tetragonal barium peroxide in I4/mmm, #139
functional: PBE+D3
formation energy: -1.99 eV atom⁻¹
measured: formation enthalpy = -629.7 kJ/mol (298 K)